We ran r2SCAN+rVV10//rev-vdW-DF2 on CN on Mo(111) (1.2 nm² cell) (remark: the surface itself rearranges) and found that its mean energy of formation per adspecies at a surface density of 11.6 nm⁻², relative to CH$_{4}$(g), NH$_{3}$(g) and H$_{2}$(g) is 1.84 eV and its mean energy of formation per adspecies at a surface density of 15.0 nm⁻², relative to CH$_{4}$(g), NH$_{3}$(g) and H$_{2}$(g) is 2.18 eV. When ethylcyclopentadienyl on the Ru(0001) surface (1.59 nm² cell) is calculated with RPBE//rev-vdW-DF2 (remark: not checked against measurements), the mean formation energy per adsorbate at 0.6 per nm², against CH$_{4}$(g) and H$_{2}$(g) is 7.27 eV, the mean formation energy per adsorbate at 1.3 per nm², against CH$_{4}$(g) and H$_{2}$(g) is 7.32 eV, the mean formation energy per adsorbate at 1.9 per nm², against CH$_{4}$(g) and H$_{2}$(g) is 7.38 eV, the mean formation energy per adsorbate at 2.5 per nm², against CH$_{4}$(g) and H$_{2}$(g) is 7.50 eV, the mean formation energy per adsorbate at 3.1 per nm², against CH$_{4}$(g) and H$_{2}$(g) is 8.11 eV and the mean formation energy per adsorbate at 4.4 per nm², against CH$_{4}$(g) and H$_{2}$(g) is 8.86 eV. When F/C49-TiSi$_{2}$(021) (atomic adlayer, Si-terminated substrate, a < c < b) (1.36 nm² cell) is calculated with RPBE//rev-vdW-DF2 (remark: not checked against measurements; the surface itself rearranges; at best metastable in rev-vdW-DF2; may be far too high, as forms that rebuild the surface were set aside), the average formation energy per adsorbate at a coverage of 22.1 nm⁻², relative to gas-phase F$_{2}$ is -3.39 eV. When an adlayer of NH on Si-terminated hexagonal MoSi2(10-11) (1.07 nm² cell) is calculated with optB88-vdW//rev-vdW-DF2 (remark: not checked against measurements), the mean formation energy per adsorbate at 0.9 per nm², against NH$_{3}$(g) and H$_{2}$(g) is -0.73 eV, the mean formation energy per adsorbate at 5.6 per nm², against NH$_{3}$(g) and H$_{2}$(g) is -0.73 eV, the mean formation energy per adsorbate at 7.5 per nm², against NH$_{3}$(g) and H$_{2}$(g) is -0.72 eV, the mean formation energy per adsorbate at 9.4 per nm², against NH$_{3}$(g) and H$_{2}$(g) is -0.70 eV and the mean formation energy per adsorbate at 11.2 per nm², against NH$_{3}$(g) and H$_{2}$(g) is -0.63 eV. We ran RPBE//rev-vdW-DF2 on surface-bound CH$_{3}$O on the mixed Ni/Si-terminated (111) plane of NiSi (1.16 nm² cell) (remark: not checked against measurements; the surface itself rearranges) and found that its mean energy of formation per adspecies at a surface density of 8.6 nm⁻², relative to CH$_{4}$(g), H$_{2}$O(g) and H$_{2}$(g) is 1.04 eV. We ran RPBE//rev-vdW-DF2 on an adlayer of EtCp on Rh(211) (1.78 nm² cell) (remark: not checked against measurements) and found that its mean formation energy per adsorbate at 0.6 per nm², against CH$_{4}$(g) and H$_{2}$(g) is 6.87 eV, its mean formation energy per adsorbate at 1.1 per nm², against CH$_{4}$(g) and H$_{2}$(g) is 6.91 eV, its mean formation energy per adsorbate at 1.7 per nm², against CH$_{4}$(g) and H$_{2}$(g) is 7.09 eV, its mean formation energy per adsorbate at 2.2 per nm², against CH$_{4}$(g) and H$_{2}$(g) is 7.16 eV, its mean formation energy per adsorbate at 2.8 per nm², against CH$_{4}$(g) and H$_{2}$(g) is 7.70 eV and its mean formation energy per adsorbate at 3.4 per nm², against CH$_{4}$(g) and H$_{2}$(g) is 8.19 eV.